Crystal  Symmetry  Method  Remark  Total magnetic moment per atom [μ_B/atom]
Ti5Zn2Al  P4/mmm  r2SCAN  the magnetic order is undecided  0.11